Simulation summary

compound  space group  system  theory  result
Ga2AlAs2Sb5  R3m  -  r²SCAN  lowest zone-center optical phonon frequency (negative if imaginary) 36.38 cm-1
SrHOCl  P63mc  -  DD-r2SCANH  calculated minimum direct energy gap 8.659 eV
Zn4Cd2SeS5  P1  +1% uniaxial strain along [001]  PBEsol  energy relative to the unstrained structure 0.504 meV/atom; uniaxial stress (tension positive) 0.759 GPa
AlBN2  R3m  +2% biaxial strain in the (0001) plane  r²SCAN  lowest zone-center optical phonon frequency (negative if imaginary) 314.5 cm-1